PET-MAD-S 1.6 (machine-learned potential) run on Pd2YZr [Amm2, orthorhombic] finished: incompressibility = 102 GPa
PET-MAD-S 1.6 (machine-learned potential) run on BaGa2S2Te2 [Cccm, orthorhombic] finished: incompressibility = 28 GPa
PET-OMat-S+D3(BJ) (machine-learned potential) run on Hf2S2Se4Zr [C2/m, monoclinic] finished: incompressibility = 39 GPa
SOGGA run on Ga2HfMg [P4/mmm, tetragonal] finished: incompressibility = 98 GPa
LDA run on ClCuO2Sr2 [R-3m, rhombohedral] finished: incompressibility = 64 GPa
HISS run on BaSrTe2O6 [R-3] finished: incompressibility = 49 GPa
GFN1-xTB (tight binding) run on AlGa4InN6 [P3m1, trigonal] finished: incompressibility = 94 GPa
r2SCAN run on AgAu [P-6m2, hexagonal] finished: incompressibility = 127 GPa
r2SCAN run on pyrite-type MgSe2 finished: incompressibility = 56 GPa
PBEsol run on LiRuSiTa [F-43m, cubic] finished: incompressibility = 202 GPa
PET-OMAD-S+D3(BJ) (machine-learned potential) run on ScSI [R-3m] finished: incompressibility = 36 GPa
MACE-MPA-0 (machine-learned potential) run on BaGe2Ir [R-3m, rhombohedral] finished: incompressibility = 78 GPa